Task: estimate the r2SCAN result for cubic ScNiZn₂ (space group F-43m, no. 216).
Answer: volume-specific absorption cross-section σ_abs/V of a small sphere in H₂O (400–700 nm) 23 μm²/μm³ and volume-specific absorption cross-section σ_abs/V of a small sphere in H₂O (700–1350 nm) 5.4 μm²/μm³

Task: estimate the r2SCAN result for tetragonal SrZn₄Sn₃ (space group P4/mmm, no. 123).
Answer: volume-specific absorption cross-section σ_abs/V of a small sphere in H₂O (400–700 nm) 10 μm²/μm³ and volume-specific absorption cross-section σ_abs/V of a small sphere in H₂O (700–1350 nm) 4.7 μm²/μm³

Q: What does r2SCAN give for monoclinic Ta₂Ga₃Al (space group C2/m, no. 12)?
A: The volume-specific absorption cross-section σ_abs/V of a small sphere in H₂O (400–700 nm) is 10 μm²/μm³ and the volume-specific absorption cross-section σ_abs/V of a small sphere in H₂O (700–1350 nm) is 4.2 μm²/μm³.

Task: estimate the r2SCAN result for trigonal Pa₂AsN₂ (space group P-3m1, no. 164).
Answer: volume-specific absorption cross-section σ_abs/V of a small sphere in H₂O (400–700 nm) 10 μm²/μm³ and volume-specific absorption cross-section σ_abs/V of a small sphere in H₂O (700–1350 nm) 2.7 μm²/μm³

Q: What does r2SCAN give for orthorhombic Mg₂Ag₅In₂ (space group Amm2, no. 38)?
A: The volume-specific absorption cross-section σ_abs/V of a small sphere in H₂O (400–700 nm) is 9.6 μm²/μm³ and the volume-specific absorption cross-section σ_abs/V of a small sphere in H₂O (700–1350 nm) is 3.8 μm²/μm³.

Task: estimate the r2SCAN result for tetragonal VCrRhPt (space group I-4m2, no. 119).
Answer: volume-specific absorption cross-section σ_abs/V of a small sphere in H₂O (400–700 nm) 7.9 μm²/μm³ and volume-specific absorption cross-section σ_abs/V of a small sphere in H₂O (700–1350 nm) 3.8 μm²/μm³

Q: What does r2SCAN give for orthorhombic Sc₂IrCuIn₄ (space group Amm2, no. 38)?
A: The volume-specific absorption cross-section σ_abs/V of a small sphere in H₂O (400–700 nm) is 14 μm²/μm³ and the volume-specific absorption cross-section σ_abs/V of a small sphere in H₂O (700–1350 nm) is 5.4 μm²/μm³.

Task: estimate the r2SCAN result for orthorhombic HoMnGe (space group Pnma, no. 62).
Answer: volume-specific absorption cross-section σ_abs/V of a small sphere in H₂O (400–700 nm) 15 μm²/μm³ and volume-specific absorption cross-section σ_abs/V of a small sphere in H₂O (700–1350 nm) 5.3 μm²/μm³

Q: What does r2SCAN give for tetragonal Pd₄Pt₅Ga₄ (space group I4/m, no. 87)?
A: The volume-specific absorption cross-section σ_abs/V of a small sphere in H₂O (400–700 nm) is 18 μm²/μm³ and the volume-specific absorption cross-section σ_abs/V of a small sphere in H₂O (700–1350 nm) is 4.4 μm²/μm³.

Q: What does r2SCAN give for Zr3Pd4Cu2 (space group C2/m)?
A: The volume-specific absorption cross-section σ_abs/V of a small sphere in H₂O (400–700 nm) is 11 μm²/μm³ and the volume-specific absorption cross-section σ_abs/V of a small sphere in H₂O (700–1350 nm) is 5.4 μm²/μm³.

Q: What does r2SCAN give for tetragonal LaMgPdSi₂ (space group I-4m2, no. 119)?
A: The volume-specific absorption cross-section σ_abs/V of a small sphere in H₂O (400–700 nm) is 14 μm²/μm³ and the volume-specific absorption cross-section σ_abs/V of a small sphere in H₂O (700–1350 nm) is 6.4 μm²/μm³.

Task: estimate the r2SCAN result for monoclinic Rh₄SbAs₃ (space group Pm, no. 6).
Answer: volume-specific absorption cross-section σ_abs/V of a small sphere in H₂O (400–700 nm) 12 μm²/μm³ and volume-specific absorption cross-section σ_abs/V of a small sphere in H₂O (700–1350 nm) 4.9 μm²/μm³